- Rb2NaGaBi2 (space group Ibam): r²SCAN+rVV10 size of the Na NMR quadrupolar coupling CQ 2.00 MHz, highest nuclear quadrupole resonance frequency of sodium 1.01 MHz, electric field gradient Vzz at Ga 0.75 ×10²¹ V/m², quadrupole asymmetry parameter for gallium 0.42, size of the Ga NMR quadrupolar coupling CQ 3.11 MHz, highest nuclear quadrupole resonance frequency of gallium 1.60 MHz
- monoclinic MgAg4Zn2Ga2 (space group C2/m, No. 12): DFT-r2SCAN perceptual lightness L* 90, a* coordinate in CIELAB color space 1, yellowness (b*) -2, chroma C* 2
- orthorhombic ZrNb5Mo6 (space group Immm, No. 71): DFT-r2SCAN occupation n_4d per Zr atom 3.1, Zr 4d-band center vs. EF (occupied states) -1.81 eV, occupation n_4d per Nb atom 4.1, Nb 4d-band center vs. EF (occupied states) -2.03 eV, occupation n_4d per Mo atom 5.3, Mo 4d-band center vs. EF (occupied states) -1.88 eV
- cubic LuCu6O8Br (space group Fm-3m, No. 225): DFT-r2SCAN magnetisation μ0M 0.12 T, degree of spin polarisation at the Fermi energy 95 %